LuSeF(001) surface (space group Pmmn) | r2SCAN+rVV10 | surface energy: 0.10 J/m^2
LiMo6S8 (space group P1), (001) surface | r2SCAN | surface energy: 0.45 J/m^2
LiMgI₃(101̄0) surface (space group P3̄1m) | r2SCAN+rVV10 (remark: perhaps lowered by a distortion) | surface energy: 0.08 J/m^2
zinc hexafluorostannate(011̄2) surface (space group R3̄) | rev-vdW-DF2 | surface energy: 0.41 J/m^2
CaSnS₃(221̄) surface (space group C2/c) | r2SCAN+rVV10 | surface energy: 0.45 J/m^2
RbRh₂P₂(001) surface (space group I4/mmm), same facet, different termination | r2SCAN+rVV10 | surface energy: 0.75 J/m^2
Hf₂ReCu(110) surface (space group Fm3̄m) | r2SCAN+rVV10 | surface energy: 2.44 J/m^2
Nb₃B₂(100) surface (space group P4/mbm) | PBE | surface energy: 3.14 J/m^2
CaNi₂B₂(001) surface (space group I4/mmm), spin polarisation off | r2SCAN | surface energy: 1.44 J/m^2
Cs₃CaSnCl₇(001) surface (space group I4mm), same facet, different termination | r2SCAN+rVV10 | surface energy: 0.16 J/m^2
ThSbCl(001) surface (space group P4/nmm), same facet, different termination | r2SCAN+D4 | surface energy: 0.77 J/m^2
Ti₂CuN(101̄2) surface (space group P6₃/mmc) | r2SCAN | surface energy: 1.86 J/m^2
PtIn (space group P6/mmm), (0001) surface | PBE | surface energy: 0.89 J/m^2
cerium diphosphide(001) surface (space group P2₁/c) | r2SCAN+rVV10 (remark: perhaps lowered by a distortion) | surface energy: 1.07 J/m^2
Na₂Y₃Au₄(001) surface (space group I4/mmm) | r2SCAN+rVV10 | surface energy: 0.28 J/m^2
Ba₂ThC₆(112) surface (space group C2/m) | r2SCAN+rVV10 | surface energy: 0.61 J/m^2